{"compound": "amorphous SiO2 surface with an OH density of 4.1 nm⁻²", "system": "reaction O-[C5H15N2Si]* + Ru(EtCp)2 → O-Ru(EtCp)* + [C5H15N2Si]EtCp (Ru(EtCp)2 = bis(ethylcyclopentadienyl)ruthenium) at a full inhibitor layer of tris(dimethylamino)(methyl)silane (bound by SiMe(NMe2)3 + H* → SiC5H15N2* + C2H7N; 1.4 per nm²), 1.45 nm² cell, gas at 10 Pa", "method": "transition-state theory on HSE06-D3(BJ)//r2SCAN+rVV10", "remark": "not checked against measurements; from a constrained structure, not a true saddle; one patch of a glass that a learned potential made; the slab has a lower form; with estimated vibrations", "log k (base 10, k in s⁻¹) for the surface reaction from the adsorbed state at 250 °C": -38.9}
{"compound": "amorphous HfO2 surface with an OH density of 6.7 nm⁻²", "system": "reaction O-[C6H11]* + MoCl5 → O-MoCl4* + [C6H11]Cl at a full inhibitor layer of 3-hexyne (bound by hexyne + H* → C6H11*; 2.5 per nm²), 1.19 nm² cell, gas at 10 Pa", "method": "transition-state theory on HSE06-D3(BJ)//r2SCAN+rVV10", "remark": "not checked against measurements; an unconfirmed saddle; one patch of a glass that a learned potential made; the adsorbed precursor is ionized, so this holds only at about one per cell; with estimated vibrations", "log k (base 10, k in s⁻¹) for the surface reaction from the adsorbed state at 400 °C": -3.1}
{"compound": "amorphous Si3N4 with surface densities of 4.3 NH2 and 4.3 NH per nm²", "system": "reaction [CHO2]* + Hf(NMe2)4 → NMe2* + [CHO2]Hf(NMe2)3 (Hf(NMe2)4 = tetrakis(dimethylamido)hafnium) at a full inhibitor layer of HCOOH (bound by HCOOH + NH2* → CHO2* + NH3; 4.3 per nm²), less one molecule per cell,, 1.16 nm² cell, gas at 10 Pa", "method": "transition-state theory on optB88-vdW//r2SCAN+rVV10", "remark": "not checked against measurements; an unconfirmed saddle; its edge-sharing tetrahedra may be unusually reactive; one patch of a glass that a learned potential made; the slab has a lower form; with estimated vibrations", "log k (base 10, k in s⁻¹) for the surface reaction from the adsorbed state at 250 °C": 3.0}
{"compound": "amorphous Al2O3 with 7.2 OH per nm²", "system": "reaction [C2H3O2]* + AlMe2(OiPr) → Me* + [C2H3O2]AlMe(OiPr)* (AlMe2(OiPr) = isopropoxodimethylaluminium) at a full inhibitor layer of acetic acid (bound by AcOH + OH* → C2H3O2* + H2O; 5.4 per nm²), 1.11 nm² cell, gas at 10 Pa", "method": "transition-state theory on rev-vdW-DF2//r2SCAN+rVV10", "remark": "not checked against measurements; one patch of a glass that a learned potential made; the reference layer relaxed to a lower form; the slab has a lower form; with estimated vibrations", "log k (base 10, k in s⁻¹) for the surface reaction from the adsorbed state at 250 °C": -10.4}